formula; case; functional; remark; result
gas-phase reaction Al(N(CH3)2)2(CH3O) → Al(N(CH3)2)2 + CH3O; -; a collision-limit estimate on r²SCAN-D4//PBE0-D3(BJ) with Lindemann falloff; not checked against measurements; log10 of an upper bound on the rate constant in s⁻¹ (300 °C, in 100 Pa of N2) -21.9
aminated monoclinic HfO2(001), with 3.8 bridging NH2 and 3.8 bridging OH per nm²; etch step *Hf + *OH + HCl(g) + H2O(g) → *Hf-Cl + H2O(g) + H2O(g) (HCl turning OH into H2O, with H2O as the proton's relay), 1.06 nm² cell; rev-vdW-DF2//r²SCAN+rVV10; "not checked against measurements; a barrierless path may exist; other bonds change too; the surface is metastable, as it has a lower form"; "reverse barrier (from the adsorbed products) 0.93 eV; overall barrier (largest rise from any state to a later one, desorption included) 2.35 eV"
loss of one O atom from adsorbed CO₂ to the surface, forming CO* and O*, on Si-terminated CoSi₂(111); -; r²SCAN+rVV10//rev-vdW-DF2; "the same calculation in rev-vdW-DF2 missed its lab check; the barrier may be too low, as DFT didn't follow the whole path"; "activation barrier from the adsorbed reactant 0.94 eV; energy of the transition state relative to the gas-phase reactant 0.03 eV"
Si–N bond cleavage in Si(OSiH₃)₃-NHSiH₃ (silicon oxynitride cluster model) by H2O in aqueous solution; in neat water with 3 additional explicit waters, associative route; LC-ωPBE-D3(BJ)/SMD//B3LYP-D4; "this method missed its lab check; the change with temperature is unreliable; ωB97M-V's Si-N barriers are far below those from measured etch rates"; "log10 of the Eyring rate per bond in s⁻¹ (80 °C, in pure water) -0.3; log10 of the Eyring rate per bond in s⁻¹ (160 °C, in pure water) 0.1"